| Crystal | Space group | Theory | Remark | Enthalpy of mixing ΔH_mix from the P-1 end members BiTaO4 and InTaO4 [meV per atom] |
|---|---|---|---|---|
| Ta4BiIn3O16 | P1, triclinic | DFT-PBEsol | doubtful: the cell and its end members may not have kept one structure | 14.23 |
| Ta2BiInO8 | P-1, triclinic | SevenNet-0 (machine-learned potential) | doubtful: the cell and its end members may not have kept one structure | 4.579 |